An O atom (bonded to 2 In and 1 Ga at 1.79 to 2.13 Å) in amorphous indium-gallium oxide (3:1 In:Ga) (defect-free, quenched sample 5) was studied in LAK on r²SCAN geometries (remark: such values missed their lab check; a learned potential made the glass), where its C_Q(¹⁷O) equals 5.13 MHz. Within LAK on r²SCAN geometries, an O atom (bonded to 3 In at 2.03 to 2.24 Å) in amorphous oxide with a metal composition of In:Ga:Zn = 5:1:6 (defect-free, quenched sample 6) (remark: such values missed their lab check; a learned potential made the glass) is found to have a C_Q(¹⁷O) of 4.21 MHz.